Q: What does HSE06 hybrid DFT give for MgIr2Sn2(0001) (P-3m1) (10.8 Å thick film)?
A: The density of states N(E) averaged over approximately E_F ± 0.2 eV is 0.391 states/eV per atom.

Q: What does DFT-LDA give for CaPdCuGa (R3m) (remark: doubtful: it includes the strain energy of another functional's geometry)?
A: The heat of formation is -0.49 eV per atom.